Computed values

Compound	Space group	Method	Remark	Result
SrLaZn2Si2	P-3m1	PET-OMat-S (machine-learned potential)	-	shear modulus (Hill average) 45.27 GPa; Young's modulus (Hill average) 108.7 GPa; elastic constant C11 143.6 GPa; elastic constant C12 29.10 GPa; elastic constant C13 30.16 GPa; elastic constant C33 90.46 GPa
Pd11PtAl4	Amm2, no. 38	EAM (force field)	doubtful	shear modulus (Hill average) 46.29 GPa; Young's modulus (Hill average) 125.7 GPa; highest zone-centre vibration of the computed cell 295.7 cm⁻¹; energy of mixing from Pt3Al and Pd3Al in the P4/mbm structure 9.508 meV/atom; Poisson's ratio (Hill average) 0.358; longitudinal speed of sound in a polycrystal 4.544 km/s
Ni2Pd3AuZn6	I4mm	SevenNet-0 (machine-learned potential)	doubtful: it relaxed to a cell whose proportions differ from the given one's by over 8%	shear modulus (Hill average) 19.43 GPa; Young's modulus (Hill average) 55.56 GPa; highest zone-centre vibration of the computed cell 205.5 cm⁻¹; energy of mixing from NiAu2Zn3 and NiPd2Zn3 in the P4/mmm structure -4.515 meV/atom; Poisson's ratio (Hill average) 0.429; longitudinal speed of sound in a polycrystal 3.939 km/s
ScPO3	R3m	SevenNet-0 (machine-learned potential)	-	shear modulus (Hill average) 23.90 GPa; Young's modulus (Hill average) 63.59 GPa; elastic constant C11 127.0 GPa; elastic constant C12 67.66 GPa; elastic constant C13 40.28 GPa; elastic constant C33 63.79 GPa
AgSbS	Pnma, no. 62	GGA-PBEsol	-	shear modulus (Hill average) 12.92 GPa; Young's modulus (Hill average) 35.74 GPa; Poisson's ratio (Hill average) 0.383; longitudinal speed of sound in a polycrystal 3.501 km/s; transverse speed of sound in a polycrystal 1.526 km/s; elastic Debye temperature 172.9 K
BaSr8Ca4	I4/m, no. 87	SevenNet-l3i5 (machine-learned potential)	-	shear modulus (Hill average) 5.83 GPa; Young's modulus (Hill average) 15.27 GPa; elastic constant C11 18.06 GPa; elastic constant C12 10.78 GPa; elastic constant C13 11.43 GPa; elastic constant C33 16.75 GPa
MgCd2SSe2	P3m1, no. 156	PET-OMat-S (machine-learned potential)	-	shear modulus (Hill average) 32.50 GPa; Young's modulus (Hill average) 83.28 GPa; elastic constant C11 108.5 GPa; elastic constant C12 41.69 GPa; elastic constant C13 40.85 GPa; elastic constant C33 107.1 GPa
Ag3AsSe4	Pmn21, no. 31	PET-OMat-S (machine-learned potential)	-	shear modulus (Hill average) 11.21 GPa; Young's modulus (Hill average) 30.62 GPa; Poisson's ratio (Hill average) 0.366; longitudinal speed of sound in a polycrystal 3.094 km/s; transverse speed of sound in a polycrystal 1.421 km/s; elastic Debye temperature 159.5 K
Pd2AsSe	P21/c, no. 14	MACE-MPA-0 (machine-learned potential)	-	shear modulus (Hill average) 22.48 GPa; Young's modulus (Hill average) 61.87 GPa; Poisson's ratio (Hill average) 0.376; longitudinal speed of sound in a polycrystal 3.700 km/s; transverse speed of sound in a polycrystal 1.648 km/s; elastic Debye temperature 209.7 K
Ni4Cu4Zn	I4/mmm, no. 139	PET-OMat-S (machine-learned potential)	-	shear modulus (Hill average) 66.34 GPa; Young's modulus (Hill average) 175.6 GPa; elastic constant C11 282.4 GPa; elastic constant C12 78.06 GPa; elastic constant C13 137.2 GPa; elastic constant C33 218.5 GPa
ZrNbFe2As2	Pmn21, no. 31	PET-OMat-S (machine-learned potential)	-	shear modulus (Hill average) 85.16 GPa; Young's modulus (Hill average) 221.6 GPa; highest zone-centre vibration of the computed cell 303.7 cm⁻¹; Poisson's ratio (Hill average) 0.301; longitudinal speed of sound in a polycrystal 5.969 km/s; transverse speed of sound in a polycrystal 3.183 km/s
YSc2PtGa3Ge2	Amm2, no. 38	SevenNet-0 (machine-learned potential)	-	shear modulus (Hill average) 19.38 GPa; Young's modulus (Hill average) 53.95 GPa; Poisson's ratio (Hill average) 0.392; longitudinal speed of sound in a polycrystal 3.889 km/s; transverse speed of sound in a polycrystal 1.640 km/s; elastic Debye temperature 208.2 K
Lu2S2Te	Immm, no. 71	GGA-PBEsol	doubtful: it relaxed to a cell whose proportions differ from the given one's by over 8%	shear modulus (Hill average) 28.00 GPa; Young's modulus (Hill average) 70.98 GPa; Poisson's ratio (Hill average) 0.268; longitudinal speed of sound in a polycrystal 3.655 km/s; transverse speed of sound in a polycrystal 2.059 km/s; elastic Debye temperature 226.7 K
Ba2ZrMnO6	Fm-3m, no. 225	MACE-MPA-0 (machine-learned potential)	not the ground state	shear modulus (Hill average) 77.16 GPa; Young's modulus (Hill average) 193.6 GPa; elastic constant C11 223.4 GPa; elastic constant C12 85.71 GPa; elastic constant C44 83.27 GPa; highest zone-centre vibration of the computed cell 635.0 cm⁻¹
Ag2Cu2Pd	Amm2, no. 38	SevenNet-0 (machine-learned potential)	-	shear modulus (Hill average) 30.89 GPa; Young's modulus (Hill average) 85.38 GPa; highest zone-centre vibration of the computed cell 202.4 cm⁻¹; energy of mixing from Ag2Cu3 and Ag2Pd3 in the I4/mmm structure -49.70 meV/atom; Poisson's ratio (Hill average) 0.382; longitudinal speed of sound in a polycrystal 4.031 km/s
La2Sc2Sb2P	I4/mmm, no. 139	PET-OMat-S (machine-learned potential)	-	shear modulus (Hill average) 31.47 GPa; Young's modulus (Hill average) 80.51 GPa; elastic constant C11 142.5 GPa; elastic constant C12 21.89 GPa; elastic constant C13 20.75 GPa; elastic constant C33 134.8 GPa